formula & symmetry & theory & ΔHf [eV/atom] \\
\hline
Bi₆IrRh & P-1, No. 2 & r2SCAN+rVV10 & -0.01 \\
Ir₈Co & I4/mmm, No. 139 & r2SCAN & 0.03 \\
IrSc₂Li & Fm-3m, No. 225 & r2SCAN & -0.70 \\
Fe₂Mn & I4₁/amd, No. 141 & r2SCAN & 0.10 \\
Zn₂Pt₄Ni₃ & C2/m, No. 12 & r2SCAN & -0.30 \\
InRhCa₂Ba & P4/mmm, No. 123 & r2SCAN & -0.40 \\
Ti2TaIr & P42/mmc & r2SCAN & -0.60 \\
NbHgCs₂Cl₆ & C2/m, No. 12 & r2SCAN+rVV10 & -1.74 \\